Simulation summary

GeSi2O6 (C2) by r2SCAN, with faces that a learned potential relaxed and DFT didn't -> formation energy of a 5 nm particle, from slabs that a learned potential relaxed and DFT didn't -2.431 eV per atom
alpha-Zn2BaAs2 (Pnma), face: (1 0 0) by r2SCAN+rVV10, with faces that a learned potential relaxed and DFT didn't -> formation energy of a 5 nm particle, from slabs that a learned potential relaxed and DFT didn't -0.702 eV per atom
indium niobate (P2/c) by r2SCAN, with faces that a learned potential relaxed and DFT didn't -> formation energy of a 5 nm particle, from slabs that a learned potential relaxed and DFT didn't -2.387 eV per atom
TiSc (P-6m2) by r2SCAN+rVV10, with faces that a learned potential relaxed and DFT didn't -> formation energy of a 5 nm particle, from slabs that a learned potential relaxed and DFT didn't 0.402 eV per atom
Ga3Fe3Mn2 (Cm) by r2SCAN, with faces that a learned potential relaxed and DFT didn't -> formation energy of a 5 nm particle, from slabs that a learned potential relaxed and DFT didn't 0.072 eV per atom
KTP-type KSnO5As by r2SCAN, with faces that a learned potential relaxed and DFT didn't -> formation energy of a 5 nm particle, from slabs that a learned potential relaxed and DFT didn't -1.645 eV per atom
CoCs2O3 (Cmce) by r2SCAN+U, with faces that a learned potential relaxed and DFT didn't -> formation energy of a 5 nm particle, from slabs that a learned potential relaxed and DFT didn't -1.340 eV per atom
Co10Ba3O17 (R-3m) by r2SCAN, with faces that a learned potential relaxed and DFT didn't -> formation energy of a 5 nm particle, from slabs that a learned potential relaxed and DFT didn't -1.544 eV per atom
monoclinic gadolinium oxide (C2/m) by r2SCAN, with faces that a learned potential relaxed and DFT didn't -> formation energy of a 5 nm particle, from slabs that a learned potential relaxed and DFT didn't -3.559 eV per atom
NiCaSi2O6 (C2/c) by r2SCAN+U, with faces that a learned potential relaxed and DFT didn't -> formation energy of a 5 nm particle, from slabs that a learned potential relaxed and DFT didn't -2.770 eV per atom
Y4N3 (R-3m) by r2SCAN, with faces that a learned potential relaxed and DFT didn't -> formation energy of a 5 nm particle, from slabs that a learned potential relaxed and DFT didn't -1.462 eV per atom
CuCoHf2Ge2 (P3m1) by r2SCAN, with faces that a learned potential relaxed and DFT didn't -> formation energy of a 5 nm particle, from slabs that a learned potential relaxed and DFT didn't -0.307 eV per atom
In2C3N6 (R-3c) by r2SCAN, with faces that a learned potential relaxed and DFT didn't -> formation energy of a 5 nm particle, from slabs that a learned potential relaxed and DFT didn't 0.034 eV per atom
InTa2Ti2 (I4/mmm), face: (1 0 5) by r2SCAN, with faces that a learned potential relaxed and DFT didn't -> formation energy of a 5 nm particle, from slabs that a learned potential relaxed and DFT didn't 0.169 eV per atom
AgNa2F4 (P21/c) by r2SCAN, with faces that a learned potential relaxed and DFT didn't -> formation energy of a 5 nm particle, from slabs that a learned potential relaxed and DFT didn't -2.230 eV per atom
Ru2La3Ge4 (C2/m) by r2SCAN+rVV10, with faces that a learned potential relaxed and DFT didn't -> formation energy of a 5 nm particle, from slabs that a learned potential relaxed and DFT didn't -0.561 eV per atom
Y8Si11 (Imm2) by r2SCAN, with faces that a learned potential relaxed and DFT didn't -> formation energy of a 5 nm particle, from slabs that a learned potential relaxed and DFT didn't -0.567 eV per atom
TiHf2O6 (Pbcn) by r2SCAN, with faces that a learned potential relaxed and DFT didn't -> formation energy of a 5 nm particle, from slabs that a learned potential relaxed and DFT didn't -3.481 eV per atom
SbSi4Te5 (Immm) by r2SCAN+rVV10, with faces that a learned potential relaxed and DFT didn't -> formation energy of a 5 nm particle, from slabs that a learned potential relaxed and DFT didn't 0.299 eV per atom
Y2Zn15Ga2 (R-3m) by r2SCAN+rVV10, with faces that a learned potential relaxed and DFT didn't -> formation energy of a 5 nm particle, from slabs that a learned potential relaxed and DFT didn't -0.131 eV per atom
Ti5Sb3 (Pnma) by r2SCAN+rVV10, with faces that a learned potential relaxed and DFT didn't -> formation energy of a 5 nm particle, from slabs that a learned potential relaxed and DFT didn't -0.370 eV per atom
Hf3In5 (Cmmm) by r2SCAN, with faces that a learned potential relaxed and DFT didn't -> formation energy of a 5 nm particle, from slabs that a learned potential relaxed and DFT didn't 0.020 eV per atom
Al2Ga4O9 (P-3c1), face: (0 0 1) by r2SCAN, with faces that a learned potential relaxed and DFT didn't -> formation energy of a 5 nm particle, from slabs that a learned potential relaxed and DFT didn't -2.340 eV per atom
Ta2Sb4O11 (P-1) by r2SCAN, with faces that a learned potential relaxed and DFT didn't -> formation energy of a 5 nm particle, from slabs that a learned potential relaxed and DFT didn't -2.007 eV per atom